At the PBE0-D3(BJ)/SMD//B3LYP-D4 with 12 explicit outer waters level, [Co(C3H3O4)(H2O)5]²⁺ = [Co(C3H2O4)(H2O)4]⁺ + H2O + H⁺ (aqueous) (ligand, in any protonation state: malonate) (remark: the same calculation in ωB97M-V/SMD missed its lab check; the method's mean absolute error on like measurements is 2.2 log units; a structure keeps a stray imaginary mode) shows a −log Ka at 25 °C of -6.4.